Simulation summary

HSE06 run on In_Si associated with H near the interface between SiO2 and Si(001), model 3, in the silicon, 3.4 Å away from interface 1 (remark: one site in one model; a metastable level; the passivant doesn't stay bonded at the defect; its rebonding leaves an atom further out short of a bond; its depth differs with its charge; this method missed its lab check) finished: -1/-2 CTL with respect to the VBM of Si = 1.09 eV
r2SCAN+rVV10 run on shorted capacitor of polar (Pca21) Hf0.5Zr0.5O2 (001) on Ti-ended TiN(111) and under Mo(110), 8 cation planes thick, ordered alloy, rock-salt TiN and bcc Mo strained to fit the film, abrupt single-domain model, polarization counted from cubic fluorite, polarized away from the top interface, at the interface that the polarization points toward (remark: not checked against measurements; the film became distorted at an interface; the film reconstructed here) finished: 2D density of Zr(film)···Ti(electrode) close contacts = 13.9 per nm², min. contact length (film Zr to electrode Ti) = 2.89 Å, ⟨d⟩ of Zr(film)–Ti(electrode) contacts = 3.38 Å
r2SCAN run on amorphous In-Ga-Zn oxide (In:Ga:Zn = 4:1:1), In atom (bonded to 6 O; 3.81 Å from the defect) at interstitial H (charge +1; as a hydroxyl; nearest metals In at 2.6 Å, In at 2.7 Å, In at 2.7 Å, In at 3.0 Å and In at 3.1 Å) (remark: not checked against measurements; a learned potential made the glass; without the cell's charged background, about 0.2 eV higher per unit of positive charge; with the core hole its sign may differ) finished: initial-state In 1s core-level shift (CLS) from the mean In binding energy in the defect-free film = -0.16 eV, ΔEB(In 1s, initial state) with respect to the same site in the defect-free cell = 0.15 eV
B2GP-PLYP-D3(BJ)//ωB97X-D3(BJ) run on the gas-phase dissociative electron attachment e⁻ + Y(iPr)Cl2 → Y(iPr)Cl⁻ (rearranged) + Cl (remark: not checked against measurements) finished: thermochemical threshold Eth(0 K) = 4.35 eV